Computed values

Sn5Al2Sr5 (C2/m, #12) by r2SCAN meta-GGA -> states at Fermi level with spin-orbit coupling 0.41 per eV per atom
C14H8Mn2N2O10 (P21/c) by r²SCAN+rVV10 -> magnetic moment 0.00 μB/atom
MnMo3Zr2 (R-3m, #166) by r2SCAN meta-GGA -> log moment slope with log volume 1.54, hydrostatic bulk modulus 166 GPa
Sc2MnRh9 (P4/mmm) by r2SCAN meta-GGA -> magnetic moment 0.00 μB/atom
KAgPuBr5 (C2/c) by r²SCAN+U -> band centre from the valence band top (filled shells, Pu 5f) -0.69 eV, electrons per atom (filled shells, Br 4p) 5.4, band centre from the valence band top (filled shells, Br 4p) -2.17 eV
AuRh2Pu (P4/mmm, #123) by r2SCAN meta-GGA -> states at the Fermi level 0.83 per eV per atom
CuK3Ge4 (Pmmn, #59) by r2SCAN meta-GGA -> formation energy -0.24 eV/atom
TiIn2Cl5 (Cm, #8) by r²SCAN+U+rVV10 -> mean Bader basin volume (In) 32.3 Å³, mean Bader basin volume (Ti) 10.7 Å³, mean Bader basin volume (Cl) 31.6 Å³
TiAs2O7 (C2/c, #15) by HSE06 hybrid DFT -> calculated least direct gap 4.81 eV, calculated band gap with spin-orbit coupling 4.58 eV
In4PtNi (P4/mmm, #123) by r2SCAN meta-GGA (remark: metallic, and in good metals electrons carry most of the heat) -> bulk over shear modulus 2.74, longitudinal sound speed 3.94 km/s, transverse sound speed 1.95 km/s, mean sound speed 2.19 km/s, Debye temperature 237 K, minimum lattice thermal conductivity 0.58 W/(m K)
Y6SnSe5 (C2/m) by HSE06 hybrid DFT -> calculated band gap with spin-orbit coupling 0.00 eV
SnGaZnSb3 (Imm2, #44) by r²SCAN+rVV10 -> elastic constant (C11) 95.3 GPa, elastic constant (C12) 21.3 GPa, elastic constant (C13) 38.0 GPa, elastic constant (C22) 92.8 GPa, elastic constant (C23) 39.4 GPa, elastic constant (C33) 76.3 GPa
CuPt7Ca2P3 (I-4m2, #119) by r2SCAN meta-GGA -> interband ε2 (3 eV) 11, interband ε2 (5 eV) 6.5
Zn2AuCa5 (I4/mcm, #140) by r2SCAN meta-GGA -> elastic constant (C11) 53.0 GPa, elastic constant (C12) 21.5 GPa, elastic constant (C13) 29.1 GPa, elastic constant (C33) 41.0 GPa, elastic constant (C44) 15.4 GPa, elastic constant (C66) 15.9 GPa
Pu2MgBr6 (C2/m, #12) by r²SCAN+rVV10 -> volume 30.5 Å³/atom
Co2KRbBr8 (P1, #1) by r²SCAN+U+rVV10 -> distance to the next valence band of its spin 0.01 eV